Simulation summary

## uncovered (0001) face of ruthenium, gain peak (mostly the C-C stretch of CH3 bonded to C) in the infrared difference spectrum (after less before, reacting groups only, field normal to the surface, 20 cm-1 line width) of the step Cu(acac)2 → Cu(acac)* + acac*, slab model with a cell area of 1.0 nm²
r2SCAN+rVV10 results
remark: not checked against measurements; the product may have lower forms
IR intensity gain per cell, expressed as a single line of equal peak height: 20 km/mol

## clean Si(111)-2×2 with adatoms, gain peak (mostly the Si-H stretch of SiH bonded to three Si) in the infrared difference spectrum (after less before, reacting groups only, field normal to the surface, 20 cm-1 line width) of the step AsH3(g) → AsH2* + H* (at an adatom and the nearest rest atom (bare Si and bare Si)), 1.5 nm² cell
r2SCAN+rVV10 results
remark: not checked against measurements; the product may have lower forms
IR intensity gain per cell, expressed as a single line of equal peak height: 7.6 km/mol

## α-cristobalite SiO2(101) surface with 4.9 single silanol groups per nm², gain peak (mostly the O-H stretch of weakly hydrogen-bonded OH bonded to Si; the higher in wavenumber of 2 such) in the infrared difference spectrum (after less before, reacting groups only, field normal to the surface, 20 cm-1 line width) of the step O-MoCl4* + SiH4 → O-MoHCl3* + SiH3Cl (earlier: MoCl5 binds at O-H and loses Cl as HCl), slab model with a cell area of 1.6 nm²
r2SCAN+rVV10 results
remark: not checked against measurements; noisy force constants; the product may have lower forms
IR intensity gain per cell, expressed as a single line of equal peak height: 110 km/mol

## amorphous InGaZnO4 slab bearing 6.9 OH per square nanometer of surface, gain peak (mostly the O-H stretch of weakly hydrogen-bonded OH bonded to Ga and In) in the infrared difference spectrum (after less before, reacting groups only, field normal to the surface, 20 cm-1 line width) of the step O-H* + Si(OEt)4 → O-Si(OEt)3* + EtOH, slab model with a cell area of 1.2 nm²
r2SCAN+rVV10 results
remark: not checked against measurements; one small patch, and a learned potential made the glass; the product may have lower forms
IR intensity gain per cell, expressed as a single line of equal peak height: 24 km/mol

## Ir(111) with fcc-site O at one-quarter-monolayer coverage in a (2×2) arrangement, gain peak (mostly the bend of CH bonded to two C and Ru; the lower in wavenumber of 2 such) in the infrared difference spectrum (after less before, reacting groups only, field normal to the surface, 20 cm-1 line width) of the step Ru(EtCp)2 → C14H17Ru* + H* (Ru(EtCp)2 dissociates at a C-H bond of an ethyl's CH3), slab model with a cell area of 1.0 nm²
r2SCAN+rVV10 results
remark: not checked against measurements; the product may have lower forms
IR intensity gain per cell, expressed as a single line of equal peak height: 1.4 km/mol

## hydroxylated monoclinic HfO2(-111), with 2.3 terminal OH and 2.3 bridging OH per nm², gain peak (mostly the umbrella of CH3 bonded to S) in the infrared difference spectrum (after less before, reacting groups only, field normal to the surface, 20 cm-1 line width) of the step OH* + MeSO3H → O3SMe* + H2O, 1.3 nm² cell
r2SCAN+rVV10 results
remark: not checked against measurements; the product may have lower forms
IR intensity gain per cell, expressed as a single line of equal peak height: 14 km/mol

## uncovered (110) face of molybdenum, gain peak (mostly the umbrella of CH3 bonded to C) in the infrared difference spectrum (after less before, reacting groups only, field normal to the surface, 20 cm-1 line width) of the step AlMe2(OiPr) → AlMe(OiPr)* + Me*, slab model with a cell area of 1.1 nm²
r2SCAN+rVV10 results
remark: not checked against measurements; the product may have lower forms
IR intensity gain per cell, expressed as a single line of equal peak height: 7.6 km/mol

## hydroxyl-terminated α-Al2O3(0001) (15.3 μ-OH/nm²), gain peak (mostly the bend of CH bonded to two C and Ru) in the infrared difference spectrum (after less before, reacting groups only, field normal to the surface, 20 cm-1 line width) of the step O-H* + Ru(EtCp)2 → O-Ru(EtCp)* + EtCpH, slab model with a cell area of 1.4 nm²
r2SCAN+rVV10 results
remark: not checked against measurements; the product may have lower forms
IR intensity gain per cell, expressed as a single line of equal peak height: 2.0 km/mol

## Ge(100)-(2×1), with one OH and one H on each dimer, and every OH on the same side of the row, gain peak (mostly the O-H stretch of OH bonded to Ge) in the infrared difference spectrum (after less before, reacting groups only, field normal to the surface, 20 cm-1 line width) of the step O-H* + SiMe3(NMe2) → O-SiMe3* + HNMe2, 1.3 nm² cell
r2SCAN+rVV10 results
remark: not checked against measurements; the product may have lower forms
IR intensity gain per cell, expressed as a single line of equal peak height: 12 km/mol